rev-vdW-DF2 run on the reaction HCOOH* → HCOO* + H* on Mo(110) precovered with 1.1 PhMe per nm², 1.75 nm² cell (remark: this method missed its lab check on clean surfaces' barriers; the clean surface's cell may differ in width) finished: ΔΔE_TS (covered − clean, each vs. gas phase) = -0.06 eV
r2SCAN+rVV10//rev-vdW-DF2 run on reaction Rh(CH2CHCHCH2)(Cp)* → Rh(Cp)* + CH2CHCHCH2* on Rh(211) precovered with 7.9 NH per nm², surface cell area 1.78 nm² (remark: the same calculation in rev-vdW-DF2 missed its lab check on clean surfaces' barriers; the slab's lower magnetic state isn't used; it binds differently on the clean surface) finished: ΔΔE_TS (covered − clean, each vs. gas phase) = 3.53 eV